Computed values

splitting of chemisorbed CH₂ into adsorbed CH and a hydrogen adatom on Si-terminated MoSi₂(112) with the tetragonal structure by rev-vdW-DF2 (remark: not checked against measurements; the surface itself rearranges) → ΔE_rxn (species adsorbed separately) -0.31 eV
elementary step cyclo[C(CH₃)CH₂CH₂CH₂CH]* → cyclo[C(CH₃)CH₂CH₂CHCH]* + H* on the Ir(111) surface by rev-vdW-DF2 (remark: not checked against measurements) → ΔE_rxn (species adsorbed separately) -0.31 eV
step from cyclo[CCHCH(O)CHCHCH]* and O* (initial state) to cyclo[CCH(O)CHCCHCH]* and OH* (final state) on the W(110) facet by optB88-vdW//rev-vdW-DF2 (remark: not checked against measurements) → ΔE_rxn (species adsorbed separately) 1.54 eV
clean Mo(110) surface, reaction EtSH → C2H5S* + H* (by C-H scission; EtSH = ethanethiol), 1.12 nm² supercell by r²SCAN+rVV10 (remark: not checked against measurements) → ΔE_rxn (separated reactants → adsorbed products) -2.21 eV
non-crystalline Si₃N₄ with 4.3 surface NH₂ and 4.3 surface NH per square nanometer, reaction N-H* + Hf(OtBu)4 → N-Hf(OtBu)3* + tBuOH (Hf(OtBu)4 = tetrakis(tert-butoxo)hafnium) at a full inhibitor layer of acetylacetone (enol) (bound by Hacac + NH2* → C5H7O2* + NH3; 3.4 per nm²), less one molecule per cell,, 1.16 nm² supercell by r²SCAN+rVV10 (remark: not checked against measurements; its edge-sharing tetrahedra may be unusually reactive; one patch of a glass that a learned potential made; the slab has a lower form) → ΔE_rxn (separated reactants → adsorbed products) 2.48 eV, reaction energy including product desorption, relative to the separated reactants 1.37 eV
SiCl₂SiCl₃* → SiCl₃* + SiCl₂* on Si-terminated C54-TiSi₂(111) by optB88-vdW//rev-vdW-DF2 (remark: not checked against measurements) → ΔE_rxn (species adsorbed separately) -0.15 eV
amorphous SiO₂ with 4.1 OH/nm², reaction [C11H19O2]* + HfCp(NMe2)3 → NMe2* + [C11H19O2]Hf(C5H5)(NMe2)2* (HfCp(NMe2)3 = (cyclopentadienyl)tris(dimethylamido)hafnium) at a full inhibitor layer of 2,2,6,6-tetramethyl-3,5-heptanedione (enol) (bound by Hthd + OH* → C11H19O2* + H2O; 1.4 per nm²), less one molecule per cell,, 1.45 nm² supercell by optB88-vdW//r²SCAN+rVV10 (remark: not checked against measurements; one patch of a glass that a learned potential made; other bonds change too; the slab has a lower form) → ΔE_rxn (separated reactants → adsorbed products) -2.36 eV
clean Cu(111) surface, reaction C6H13S* → C6H13* + S* at a full inhibitor layer of hexanethiol (bound by HexSH → C6H13S* + ½ H2; 6.1 per nm²), 1.48 nm² supercell by r²SCAN+rVV10 (remark: this method missed its lab check on layers' densities and losses; the products may lie far above their lowest places) → heat of reaction at the DFT energy level (ΔE), to adsorbed products 1.42 eV
hydrogenated amorphous silicon-carbon alloy (a-SiC:H) with 42 at.% H (model composition Si₄₀C₄₄H₆₀), reaction Si-Si + NH3 → Si-NH2 + H-Si of one molecule with one Si-Si bond, single representative site, bond length 2.31 Å, nearest neighbors 1 H, 2 C and 1 Si for the attacked Si and 2 C and 2 Si for the leaving Si, whose other bonds lie at 103°, 113° and 114° to the breaking bond by r²SCAN on r²SCAN+rVV10 geometries (remark: the same calculation in r2SCAN+rVV10 missed its lab check on reaction energies; the glass is a bond-switching model) → energy change on reaction, starting from the free gas and the gas-free glass (negative when favoured) 1.17 eV
decomposition of adsorbed Rh(CH₂CHCH₂)(CO)₂ to adsorbed Rh(CH₂CHCH₂)(CO) and adsorbed CO on the Rh(211) surface by rev-vdW-DF2 (remark: this method puts whole depositions too far uphill) → ΔE_rxn (species adsorbed separately) -0.39 eV
the reaction SiHCH2CHCH2* → CH2CHCH2* + SiH* on Ni-terminated δ-Ni2Si(100) (axes b < a < c) by RPBE//rev-vdW-DF2 (remark: not checked against measurements) → ΔE_rxn (species adsorbed separately) -0.01 eV
F-covered monoclinic HfO₂(1̄11), 18.3 F atoms/nm², ligand transfer F* + GaCl3 → Cl* + GaFCl2, which hands Cl to a top Hf atom (originally bonded to 5 F and 3 O), 1.31 nm² surface cell by ωB97M-V//r²SCAN+rVV10 (remark: not checked against measurements; other bonds change too; the starting site has a lower form; the surface is metastable, as it has a lower form) → reaction energy at infinite separation of both reactants and products 0.75 eV, reaction energy from the separated reactants to the adsorbed products, before desorption -0.58 eV, product desorption energy 1.33 eV
the reaction CH3C(CH2)N* → CH3CCH2* + N* on N-terminated ε-TaN(10-11) by RPBE//rev-vdW-DF2 (remark: not checked against measurements) → ΔE_rxn (species adsorbed separately) -0.13 eV
otherwise H-covered Ge(001)-2×1, reaction Cl* + H* → HCl(g) (recombinative desorption) with one atom from each of two neighbouring top atoms that aren't dimerised (GeH-Cl and GeH-H), 2.56 nm² cell by RPBE//r²SCAN+rVV10 (remark: not checked against measurements) → ΔE_rxn (separated products) 0.13 eV, energy of reaction to the adsorbed products (desorption not included) 0.19 eV, desorption energy of the gaseous product -0.07 eV
reaction Ni(EtCp)2* → Ni(EtCp)* + (EtCp)* on Al/Ni-terminated NiAl(110) by RPBE//rev-vdW-DF2 (remark: this method puts whole depositions too far uphill) → ΔE_rxn (species adsorbed separately) -0.74 eV
Cu₂O(100) surface bearing 5.6 bridging OH groups per nm², representing the native oxide of copper, reaction O-H* + Mo(C6H6)2 → O-Mo(C6H6)(C6H6·H)*, 1.43 nm² supercell by optB88-vdW//r²SCAN+rVV10 (remark: not checked against measurements; a structure isn't fully relaxed) → ΔE_rxn (separated reactants → adsorbed products) -0.18 eV